{"compound": "LiNb(AsO4)2", "space_group": "C2/m", "method": "r2SCAN+rVV10", "average volume per atom [Å^3/atom]": 12.4}